compound; space group; system; method; remark; result; lab value
Fe2CoPb intermetallic; F-43m; -; DFT (r2SCAN); -; lowest zone-center optical phonon frequency (negative if imaginary) 153.4 1/cm; -
calcium vanadium oxide CaV2O6; C2/m; uniaxial strain ∥ [001]: +1%; rev-vdW-DF2; -; "energy difference ΔE with respect to the unstrained lattice 0.276 meV atom⁻¹; longitudinal stress in uniaxial tension (+) or compression (−) 0.609 GPa"; -
Hg2Mg2Se3Te; P-4m2; (100) biaxial strain, ε = +1.6%; DFT (r2SCAN); -; volume 29.7 A^3/atom; -
T′-La2CuO4; I4/mmm; +3% biaxial strain in the (110) plane, other dimensions held; DFT (PBEsol); -; "density of states within about 0.2 eV of the Fermi energy 0.124 states/eV per atom; energy difference ΔE with respect to the unstrained lattice 24.08 meV atom⁻¹; mean biaxial stress (tension positive) 8.589 GPa"; -
ZrPdPt7 intermetallic; Fmm2; -; r²SCAN+SOC; -; volume 15.6 A^3/atom; -
Al2PSb; P3m1; (0001) biaxial strain, ε = +3%; hybrid DFT (HSE06); -; volume 25.8 A^3/atom; -
Pb2GeSn; P3m1; -; DFT (PBEsol); -; "density of states within about 0.2 eV of the Fermi energy 0.214 states/eV per atom; arithmetic mean of the Voigt and Reuss shear moduli 14.30 GPa; modulus of elasticity (Hill average) 38.06 GPa; C11 56.93 GPa; C12 27.41 GPa; C13 26.91 GPa"; -
MgZrIrCo intermetallic; F-43m; (110) biaxial strain, ε = +1.5%; MACE-MPA-0 (machine-learned potential); -; volume 16.2 A^3/atom; -
zinc blende MgSe; F-43m; (001) biaxial strain, ε = -1.6%; DFT (r2SCAN); -; theoretical min. direct gap 3.346 eV; unstrained MgSe (zincblende, F-43m): band gap 4.0 eV
MnFe3Al6 intermetallic; Amm2; -; PET-OMat-S (machine-learned potential); -; E_form -0.31 eV per atom; -
gallium aluminum phosphide GaAl2P3; Immm; -; GFN1-xTB (tight binding); without LO-TO splitting; highest optical phonon frequency at Γ 256 1/cm; -
beryllium cadmium oxide BeCdO2; Pmn21; -; DFT (r2SCAN); -; E_form -1.95 eV per atom; -